First-principles data

1. monoclinic soda ash, +2.4% biaxial strain in the (100) plane: PBE strain-induced change in total energy 3.316 meV/atom, average of the two in-plane principal stresses (tension taken as positive) 2.029 GPa
2. IrMoO5 in Amm2, no. 38: PBEsol atomic volume 12.9 A^3/atom